* PdCd3 (Pm-3m): SCAN average DOS within approximately ±0.4 eV of the Fermi level 0.304 states/eV per atom